Li2CaMg2Cd5 (space group P4/mmm), wavelength: 300, thickness: 10 / PBEsol / b*: 4 / C* (CIE L*C*h): 4 / integrated solar absorptance A_sol of an optically flat surface: 18 % / visible light transmission (VLT) at 10 nm film thickness: 30 % / hyperbolic window width ΔE: 0.00 eV / reflectivity difference ΔR between polarisations at λ = 300 nm: 2 points
Cs2BrCl5 (space group P21/c) / HSE06 / calculated VBM–CBM gap: 4.14 eV